{"compound": "gallium zinc oxide (amorphous, 1 Ga per 2 Zn)", "system": "Zn atom (neighbours O at 1.93, 1.93 and 1.99 Å; H at 1.70 Å; nearest metal Ga at 2.95 Å; 1.7 Å from the defect) at interstitial H (charge -1; as H on metal; nearest metals Zn at 1.7 Å, Ga at 1.7 Å, Ga at 2.7 Å, Zn at 2.8 Å and Zn at 3.1 Å)", "method": "HSE06 on r2SCAN geometries", "remark": "such values missed their lab check; a learned potential made the glass; usually not the lowest form at this charge", "QCC C_Q for Zn-67 [MHz]": 15.3, "quadrupolar asymmetry parameter ηQ": 0.67}
{"compound": "lone Al adatom on biaxially stretched single-layer WSe2 (1.5% tensile strain)", "method": "DFT (PBEsol)", "remark": "the same calculation in r2SCAN+rVV10 missed its lab check on barriers", "Ed (hopping, easiest direction) [eV]": 0.236}
{"compound": "InAl3As4", "space_group": "P-43m", "system": "Re_Al, alloy with an ordered atomic arrangement", "method": "DD-RSH-CAM", "ZPL of the conduction-band-to-defect transition (initial charge state +1) [eV]": 1.48, "dFC (electron capture, initial charge state +1) [eV]": 0.09, "emission maximum assuming radiative electron capture by a center of charge +1 [eV]": 1.39, "300 K emission peak width (FWHM) for capture of a CBM electron by the +1 charge state [eV]": 0.16}
{"compound": "otherwise H-terminated Si(111)", "system": "band of the Si-H stretch of SiH bonded to two Cl and Si (one mode per cell) at the reacting site after the step SiHCl3(g) → SiHCl2* + Cl* (at two neighbouring top atoms (bare Si and bare Si)), cell area 1.2 nm²", "method": "r2SCAN+rVV10", "remark": "the product may have lower forms", "harmonic frequency [cm^-1]": 2225, "Morse estimate of the anharmonic vibrational wave number [cm^-1]": 2146, "harmonic wavenumber with deuterium substituted for hydrogen [cm^-1]": 1601}
{"compound": "pristine GaN (10-10) facet", "system": "C atom (bonded to 3 H and Pt; C-Pt 2.07 Å) of intact adsorbed Pt(MeCp)Me3, areal coverage of 1.01 per square nanometer", "method": "r2SCAN ΔSCF on r2SCAN+rVV10 geometries", "remark": "its lab check passed, but had no case like this; partly dissociated, with a bond stretched by over 18%; at best metastable, as a reacted form is lower", "EB(C 1s) (adsorbate-free surface E_vac = 0, calibrated to one experimental line) [eV]": 289.33}
{"compound": "cubic boron monoarsenide", "system": "P_i, defect charge +1, conc. 1E20 cm-3, temp. 300 K, relaxation-time approx., w/o free-carrier scattering", "method": "r2SCAN + T-matrix and Boltzmann transport", "remark": "this method missed its lab check on dopants that give free carriers", "50% accumulation frequency of the lattice thermal conductivity [THz]": 4.4, "phonon mean free path Λ corresponding to a normalized cumulative thermal conductivity of 50% [nm]": 110}
{"compound": "amorphous multicomponent oxide with In, Ga and Zn cations in a mole ratio of 10:1:1", "system": "In atom (bonded to 4 O; to 5 O without the defect; 2.69 Å from the defect) at an O vacancy holding one H (charge +1; as H on metal; the missing O was bonded to 2 In and 1 Ga; nearest metals Ga at 2.0 Å, In at 2.3 Å, In at 2.7 Å, Zn at 3.7 Å and Ga at 3.8 Å)", "method": "HSE06 on r2SCAN geometries", "remark": "such values missed their lab check, which had only other elements; a learned potential made the glass", "¹¹⁵In NMR quadrupolar coupling parameter C_Q [MHz]": -325}
{"compound": "reaction SiH3CH3* → CH3* + SiH3* on Si-terminated PtSi(011) (axes b < a < c) precovered with 5.1 F per nm²", "system": "surface cell area 1.58 nm²", "method": "rev-vdW-DF2", "carbon-silicon distance in the activated complex (bond being broken) [Å]": 2.84, "magnitude of the imaginary vibrational wavenumber at the saddle point, slab kept rigid [cm^-1]": 184, "transition-state net Bader charge of the adsorbate [e]": 0.32, "ZPE difference between transition state and initial state [eV]": -0.03}
{"compound": "free-standing (011) slab of antipolar orthorhombic (Pbca) Hf0.5Zr0.5O2 with 8 cation layers", "system": "indexed with a = 10.0 Å, b = 5.2 Å, c = 5.1 Å, alternating Hf/Zr layers, coverage of 3 H2O per 73 Å² surface cell on each side", "method": "r2SCAN on r2SCAN+rVV10 geometries", "remark": "not checked against measurements; sensitive to the arrangement of H", "magnitude of the vacuum-level offset between the two faces [eV]": 0.12}
{"compound": "zinc-blende GaAs", "space_group": "F-43m", "system": "O on As's site next to a vacancy of As, net spin 1 μB at charge +1 and 0 μB at charge 0, in a metastable form at charge +1", "method": "HSE06 hybrid DFT", "remark": "one charge is never the lowest (negative U); one vibration describes it poorly; such values missed their lab check", "effective vibrational quantum ħΩ at charge +1 along the generalized coordinate Q between charge states +1 and 0 [meV]": 8, "SHR in charge state 0, from the geometry of charge state +1": 33, "effective vibrational quantum ħΩ at charge 0 along the generalized coordinate Q between charge states +1 and 0 [meV]": 11}
{"compound": "hydrogen interstitial defect in a-In-Ge-O, In/Ge = 5/1", "system": "site average", "method": "DD-PBE0", "remark": "a learned potential made the glass; not checked against measurements; in r2SCAN it would probably ionise first at some sites", "lowest Em for one H jump from metal to metal, charge -1 [eV]": 0.80}
{"compound": "amorphous multicomponent oxide with In, Ga and Zn cations in a mole ratio of 2:1:1", "system": "In atom (neighbours O at 2.13, 2.16, 2.17 and 2.28 Å; H at 1.75 Å; nearest metal Ga at 3.16 Å; 1.75 Å from the defect) at two interstitial H from a split H2 (charge 0; as one H on metal and a hydroxyl; the metals nearest to either H are In at 1.7 Å, Zn at 2.5 Å, Ga at 2.6 Å, In at 2.6 Å and Ga at 3.0 Å)", "method": "HSE06 ΔSCF on r2SCAN geometries", "remark": "not checked against measurements; a learned potential made the glass; the structure isn't a minimum in HSE06", "In 3d core-level shift (CLS) from the mean In binding energy in the pristine film [eV]": -0.16}
{"compound": "glassy Hf2Si2O5N2", "system": "reaction Hf-N + H2 → Hf-H + H-N of one molecule with one Hf-N bond, Hf–N 2.22 Å, one bond taken as typical, target Hf linked to 3 O and 4 N, outgoing N linked to 4 Hf at 94°/112°/113° to the bond", "method": "r2SCAN+rVV10", "remark": "a learned potential made the glass; includes a lasting rearrangement of the glass", "ΔE_ZPE (free gas + empty glass → pre-reactive complex) [eV]": 0.09}
{"compound": "H abstraction from HCOOH* forming HCOO* and H* on Rh(111) functionalized with 1.3 acac per nm²", "system": "1.57 nm² cell, acac: acetylacetonate", "method": "r2SCAN+rVV10//rev-vdW-DF2", "remark": "the same calculation in rev-vdW-DF2 missed its lab check on clean surfaces' barriers; the slab's lower magnetic state isn't used; the clean surface's value is doubtful; the clean surface's cell may differ in width", "transition-state energy relative to that on the clean surface, both referenced to the gas phase [eV]": -0.06}
{"compound": "NH2NH adsorbed on PF3-precovered Ir(111) with 2.9 PF3 per nm²", "system": "surface cell area 1.03 nm²", "method": "RPBE//rev-vdW-DF2", "remark": "the same calculation in rev-vdW-DF2 missed its lab check on clean surfaces", "formation energy with NH3(g) and H2(g) as reference states [eV]": 1.51, "change in adsorption energy relative to the clean surface (positive = weaker binding) [eV]": 0.10}
{"compound": "RuOF4 adsorbed on NH-precovered Ru(0001) with 7.9 NH per nm²", "system": "surface cell area 1.02 nm²", "method": "rev-vdW-DF2", "remark": "this method missed its lab check on clean surfaces; the layer rearranges into a higher form than its reference, and a lower one may exist", "Ead (negative = bound) [eV]": -4.30, "change in adsorption energy relative to the clean surface (positive = weaker binding) [eV]": 0.31}
{"compound": "zircon-type ZrSiO4", "system": "Na_Zr", "method": "HSE06 hybrid DFT", "maximum stable charge state [e]": 1, "lowest stable charge state [e]": -3}
{"compound": "an O vacancy near the interface of HfSiO4 on Si(001)", "system": "2.9 Å into the amorphous HfSiO4 from interface 2, the lower (001) face of Si against HfSiO4, at a site bonded to 3 Hf, Fermi level at the VBM of Si, against O2 molecules", "method": "r2SCAN meta-GGA", "remark": "one site in one model; includes a wider rearrangement of the stack; not converged with the cell's size; not checked against measurements", "formation energy of the defect with charge q = 0 [eV]": 5.18}
{"compound": "hydroxylated hexagonal La2O3(0001), with 10.0 OH per nm²", "system": "reaction O-H* + LaCp3 → O-La(C5H5)2* + CpH (first ligand exchange), 1.20 nm² cell", "method": "r2SCAN+rVV10", "remark": "not checked against measurements", "adsorption energy before reaction (negative if bound) [eV]": -2.08, "reaction energy ΔE, separated reactants → separated products [eV]": -0.89, "overall reaction energy at the best site found, separated reactants to separated products [eV]": -1.17, "ΔE_rxn from the separated reactants to the adsorbed products, prior to desorption [eV]": -1.56, "desorption energy of the gas-phase product [eV]": 0.67}
{"compound": "InAl3P4", "space_group": "P-43m", "system": "Sn_In, alloy with an ordered atomic arrangement", "method": "r2SCAN meta-GGA", "remark": "this charge state isn't settled", "shortest Sn–P bond length, q = 0 [Å]": 2.58, "distance of the Sn atom from the lattice site, charge 0 [Å]": 0.01}
{"compound": "m-hafnium dioxide", "system": "Ba_Hf–Li_i complex, charge -1, atom: Li with 5 O at 1.83 to 2.27 Å and 4 Hf at 2.62 to 2.78 Å, part of the defect", "method": "PBEsol ΔSCF on r2SCAN geometries", "remark": "such values missed their lab check, which had only other elements", "Li 1s core-level shift with respect to Li_Hf in the -3 charge state [eV]": 0.29}
{"compound": "gas-phase abstraction reaction of Ti(CH3)Cl3 with CH3 to give Ti(CH2)Cl3 and CH4", "method": "transition-state theory with Eckart tunneling on ωB97M-V//ωB97X-D3(BJ)", "remark": "not checked against measurements", "log10 P_rxn (per collision, T = 100 °C, high-pressure limit)": -8.3, "log10 P_rxn (per collision, T = 200 °C, high-pressure limit)": -7.5, "log10 P_rxn (per collision, T = 300 °C, high-pressure limit)": -7.0, "log10 P_rxn (per collision, T = 400 °C, high-pressure limit)": -6.5}
{"compound": "gallium zinc oxide (amorphous, 1 Ga per 1 Zn)", "system": "Ga atom (bonded to 4 O; 3.53 Å from the defect) at an O vacancy holding one H (charge +1; as H on metal; the missing O was bonded to 2 Ga and 1 Zn; nearest metals Ga at 1.8 Å, Zn at 2.0 Å, Ga at 3.1 Å, Ga at 3.5 Å and Zn at 3.6 Å)", "method": "HSE06 on r2SCAN geometries", "remark": "such values missed their lab check; a learned potential made the glass; the sign means little, as η is near 1", "⁷¹Ga C_Q [MHz]": -8.1}
{"compound": "germanium-I", "system": "Si_Ge–F_i complex, at the measured lattice, charge -1, C3v symmetry, atom: the defect's F, with 1 Si and 9 Ge as neighbours", "method": "r2SCAN meta-GGA", "remark": "the cell may be too small; may depend on the cell's size and k-points", "on-site IFC along the stiffest principal axis (rest of the lattice fixed) [eV/Å²]": 10.1, "intermediate principal value of the onsite force-constant tensor Φii (all other atoms clamped) [eV/Å²]": 4.48, "minimum principal value of the onsite force-constant tensor Φii (all other atoms clamped) [eV/Å²]": 4.44}
{"compound": "amorphous InGaZnO4 of low density (5.24 g/cm³)", "system": "O atom (neighbours Ga at 1.75 Å (which has 3 O), Ga at 1.90 Å (4 O), Zn at 1.96 Å (4 O); 2.95 Å from the defect) at an O vacancy (charge +2; the missing O was bonded to 2 In and 1 Ga; nearest metals In at 2.4 Å, Ga at 2.5 Å, In at 2.6 Å, Ga at 3.2 Å and In at 3.4 Å), 1 eV broadening, energy scale calibrated to ZnO's measured peak", "method": "LAK with a full core hole on r2SCAN geometries", "remark": "not checked against measurements; a learned potential made the glass", "peak absorption cross section at the oxygen K edge (1st peak out of 3) [Mb]": 0.49, "σ_abs at O K-edge peak 2 of 3 [Mb]": 0.71, "O K-edge XAS peak height (absolute cross section, 3rd of 3 peaks) [Mb]": 1.02}
{"compound": "α-quartz SiO2", "space_group": "P3221", "system": "S on O's site next to interstitial Na, charge 0, spin 1/2, about C1 symmetry, nucleus: O with 2 Si at 1.61 Å, 3.63 Å from the atom with the most spin", "method": "r2SCAN on HSE06 geometries", "remark": "in a test radical the isotropic part was over 25% off the all-electron value", "isotropic hyperfine parameter a for ¹⁷O [MHz]": -9.41, "axial component of the ¹⁷O hyperfine tensor, (A∥ − A_iso)/2 [MHz]": -1.41}
{"compound": "[Hg(NH2OH)(OH)(H2O)2]⁺(aq)", "system": "distorted seesaw, singlet, ligand bound by 1 amine N, protonated at O on N; ligand, in any protonation state: hydroxylamine", "method": "ωB97M-V/SMD//B3LYP-D4 with no outer waters", "IAO net charge q(Hg) [e]": 1.36, "IAO charge on the NH2OH ligand [e]": 0.25, "IAO group charge averaged over the water ligands [e]": 0.02, "OH ligand charge (IAO) [e]": -0.64, "IAO charge on the most positive H [e]": 0.430}
{"compound": "bare (110)-oriented molybdenum surface", "system": "F atom (bonded to C) of intact adsorbed CF3, areal coverage of 0.89 per square nanometer", "method": "PBEsol ΔSCF on r2SCAN+rVV10 geometries", "remark": "its lab check passed, but had no case like this", "F 1s core-level binding energy relative to EF (calibrated against one experimental peak) [eV]": 686.98}
{"compound": "surface reaction PF2_ads → PF_ads + F_ads on RuAl(110), Al/Ru termination", "method": "rev-vdW-DF2", "remark": "this method missed its lab check", "energy barrier for the surface reaction from the adsorbed initial state [eV]": 0.25}
{"compound": "amorphous Si42C10O64 cell representing H-free SiOC with 9 at.% C", "system": "reaction Si-C + CH3OH → Si-OCH3 + H-C of one molecule with one Si-C bond, Si–C 1.93 Å, one bond taken as typical, target Si linked to 2 O and 2 C, outgoing C linked to 4 Si at 109°/113°/117° to the bond", "method": "r2SCAN+rVV10", "remark": "this method missed its lab check on reaction energies; the glass is a bond-switching model; other bonds change too", "free energy change of the reaction at 25 °C with every gaseous species at 1 bar [eV]": 0.23, "free energy change of the reaction at 400 °C with every gaseous species at 1 bar [eV]": 1.00, "free energy change of the reaction at 900 °C with every gaseous species at 1 bar [eV]": 1.98}
{"compound": "regular O atom near the interface of amorphous SiO2 on rutile SnO2(101)", "system": "5.8 Å into the amorphous SiO2 from interface 1, total charge +1, reaction: O-H → H on another O, sought towards the channel's middle", "method": "r2SCAN + transition-state theory with a kT/h prefactor", "remark": "one path at one site in one model; not checked against measurements", "lg(kf/s⁻¹), ZPE-corrected, at 125 °C": 7.7, "lg(kf/s⁻¹), ZPE-corrected, at 400 °C": 10.1, "log10 of the backward rate constant in s⁻¹, including ZPE correction, at 125 °C": 1.3, "log10 of the backward rate constant in s⁻¹, including ZPE correction, at 400 °C": 6.3}
{"compound": "CuAu-I ordered InGaAs2", "system": "Sn_In–V_In complex, In and Ga in alternate (001) planes (the real alloy is mostly random), charge -2, atom: As with 2 Ga at 2.45 Å and 1 In at 2.61 Å, 2.2 Å from the defect", "method": "r2SCAN ΔSCF", "remark": "such values missed their lab check; one k-point can split like atoms by about 0.3 eV", "As 3d XPS chemical shift relative to the defect-free host [eV]": -0.94, "initial-state contribution to the As 3d core-level shift relative to the perfect crystal [eV]": -0.91, "final-state relaxation contribution to the As 3d BE shift from the perfect-lattice value [eV]": -0.03}